We ran DFT (PBE) on ordered PbS0.75Se0.25 (space group Cmmm, No. 65) (remark: without LO-TO splitting) and found that its highest zone-center phonon is 210 cm-1.